DFT results

[r2SCAN] Al₆InAg₂₄GdF₄₈ (space group P1): energy of formation = -2.23 eV per atom
[HSE06] HfCuKS₃ (space group Cmcm): energy of formation = -1.43 eV per atom